Computed values

PET-OMat-S (machine-learned potential) run on SrAu2Ge2 (Cmme, #67), Al on the Ge site (4-fold site), substitution level 1/12 finished: substitution energy = -0.38 eV
LAK run on CaMg4Rh (Pmma), Cd substituting for Mg (6-fold site), 1 in 16 (remark: doubtful: it includes the strain energy of another functional's geometry) finished: substitution energy = 0.09 eV